Computed values

Q: What does r²SCAN+rVV10 give for a free-standing (100) slab of tetragonal (P42/nmc) Hf₀.₅Zr₀.₅O₂ with 3 cation layers (indexed on a 3.6 × 3.6 × 5.2 Å cell, Hf and Zr in alternate planes, bare) (remark: not checked against measurements; the film left that phase as it relaxed, and what it became depends on the search)?
A: The surface excess energy per unit area relative to the parent crystal, averaged over both sides is 1.726 J/m^2, the total energy relative to the bulk m-phase (P21/c) is 1426.9 meV per cation and the size of the vacuum-level shift from one face to the other is 0.10 eV.

Task: estimate the one-shot HSE06 on r²SCAN+rVV10 orbitals and geometries result for a free-standing (101) film of 8 cation layers cut from polar orthorhombic (Pca21) ZrO2 (polar axis c, with 1 HCl taken up on each face per 37 Å² cell, faces named by its polarization as cut) (remark: not checked against measurements; the film left that phase as it relaxed, and what it became depends on the search).
Answer: slab energy in excess of the bulk crystal and free HCl at 0 K, divided by the total area of both surfaces 0.578 J/m^2, energy with respect to the bulk monoclinic (P21/c) phase and isolated HCl at 0 K 229.7 meV per cation and ΔE_ads per HCl vs. the bare slab (exothermic if negative) -2.781 eV

Q: What does PBEsol on r²SCAN+rVV10 geometries give for a substrate-free HfO₂ film with a thickness of 6 cation layers, cut parallel to the (001) plane of the polar Pca21 crystal (polar axis c, bare, faces named by its polarization as cut) (remark: not checked against measurements; the film left that phase as it relaxed, and what it became depends on the search)?
A: The surface excess energy per unit area relative to the parent crystal, averaged over both sides is 1.498 J/m^2, the total energy relative to the bulk m-phase (P21/c) is 468.2 meV per cation and the vacuum level on the side the polarization points toward minus that on the opposite side is 0.00 eV.